Within DFT-PBE, orthorhombic NaLiCo2O4 (space group Pmm2) (remark: doubtful) is found to have an average DOS within approximately ±0.2 eV of the Fermi level of 0.389 states/eV per atom.